Simulation summary

We ran DFT-LDA on rhombohedral Rb1 Sc1 Te2 in R-3m, rhombohedral (+0.5% axial strain in the [1-100] direction) and found that its elastic strain energy is 0.100 meV atom⁻¹ and its tension-positive uniaxial stress is 0.235 GPa.
When orthorhombic Al1 As4 Ga2 In1 in Pmm2, orthorhombic (+1.6% biaxial strain parallel to (001)) is calculated with DFT (PBEsol), the elastic strain energy is 3.702 meV atom⁻¹ and the mean biaxial stress (tension positive) is 1.516 GPa.
We ran PET-OMAD-S (machine-learned potential) on CdInPSe in R3m (-1.5% uniaxial strain along [0001]) and found that its elastic strain energy is 1.574 meV atom⁻¹ and its tension-positive uniaxial stress is -1.246 GPa.
When B4 ZnO (-0.75% biaxial strain parallel to (10-10)) is calculated with Tersoff (force field), the elastic strain energy is 0.791 meV atom⁻¹ and the mean biaxial stress (tension positive) is -1.413 GPa.
When B3N2P in Imm2 (-0.5% biaxial strain in the (100) plane) is calculated with GFN1-xTB (tight binding), the elastic strain energy is 0.873 meV atom⁻¹ and the mean biaxial stress (tension positive) is -3.623 GPa.
We ran r2SCAN+D3(BJ) on trigonal Hf2 S6 Ti1 in P-3m1, trigonal (+1% biaxial strain parallel to (0001)) and found that its elastic strain energy is 2.313 meV atom⁻¹ and its mean biaxial stress (tension positive) is 1.710 GPa.
When rhombohedral Al2 O3 in R3m, rhombohedral (ε<sub>biax</sub> = +2.4% in the (10-10) plane, all other strains zero) is calculated with rigid-ion Morse (force field), the elastic strain energy is 15.11 meV atom⁻¹ and the mean biaxial stress (tension positive) is 10.70 GPa.
When tetragonal As1 Be1 Li1 in P4/nmm, tetragonal (ε<sub>biax</sub> = +3% in the (100) plane, all other strains zero) is calculated with r2SCAN+D3(BJ), the elastic strain energy is 11.83 meV atom⁻¹ and the mean biaxial stress (tension positive) is 4.179 GPa.
When triclinic Bi1 In1 O8 Ta2 in P-1, triclinic (ε<sub>biax</sub> = +1.6% in the (001) plane, all other strains zero) is calculated with DFT (PBEsol), the elastic strain energy is 6.390 meV atom⁻¹ and the mean biaxial stress (tension positive) is 4.803 GPa.
We ran EDIP (force field) on 27R-SiC (ε<sub>biax</sub> = +1.6% in the (0001) plane, all other strains zero) and found that its elastic strain energy is 9.286 meV atom⁻¹ and its mean biaxial stress (tension positive) is 8.789 GPa.
We ran DFT (PBEsol) on K2SrSnS4 in I-42m (-3% biaxial strain in the (001) plane) and found that its elastic strain energy is 8.205 meV atom⁻¹ and its mean biaxial stress (tension positive) is -1.805 GPa.
We ran HISS+SOC on monoclinic Pb4 S1 Se2 Te1 in Cm, monoclinic (+2% axial strain in the [001] direction) and found that its elastic strain energy is -0.008 meV atom⁻¹ and its tension-positive uniaxial stress is -0.003 GPa.
When zinc-blende BeS in F-43m (-2% biaxial strain in the (110) plane) is calculated with PET-OMat-S (machine-learned potential), the elastic strain energy is 7.840 meV atom⁻¹ and the mean biaxial stress (tension positive) is -4.458 GPa.
We ran Stillinger-Weber (force field) on CdZn3Se3Te in Pmm2 (+1.2% uniaxial strain along [010]) and found that its elastic strain energy is 1.002 meV atom⁻¹ and its tension-positive uniaxial stress is 1.044 GPa.
When triclinic As1 Cd1 Ge2 Mg1 P3 in P1, triclinic (ε = +4.5% along [010], all other strain components zero) is calculated with DFT (PBEsol), the elastic strain energy is 14.21 meV atom⁻¹ and the tension-positive uniaxial stress is 4.376 GPa.
We ran r2SCAN meta-GGA on monoclinic Br4 Ge1 K2 in C2/m, monoclinic (ε<sub>biax</sub> = +1% in the (001) plane, all other strains zero) and found that its elastic strain energy is 0.770 meV atom⁻¹ and its mean biaxial stress (tension positive) is 0.377 GPa.